## scandium(III) telluride [Fddd], (100) facet, t_film = 4.1 Å
HSE06 results
ionization potential: 5.53 eV